DFT results

formula	system	method	remark	quadrupole coupling C_Q of ¹⁷O [MHz]	field-gradient asymmetry η
low-density a-InGaZnO$_{4}$ (ρ = 5.53 g/cm³)	O atom (bonded to 2 In and 1 Zn; to 3 In and 1 Zn without the defect; 3.77 Å from the defect) at an O vacancy (charge 0; the missing O was bonded to 2 In and 1 Ga; nearest metals In at 1.9 Å, In at 2.0 Å, Ga at 2.9 Å, Zn at 3.9 Å and Zn at 4.0 Å)	r²SCAN	such values missed their lab check; a learned potential made the glass	5.75	0.15